Task: estimate the AM05 result for rhombohedral Ba3Sr3SnGeO2 (R-3m, No. 166) (remark: doubtful: the cell and its end members may not have kept one structure).
Answer: energy of mixing from Ba3Sr3Sn2O2 and Ba3Sr3Ge2O2 in the R-3m structure 3.082 meV/atom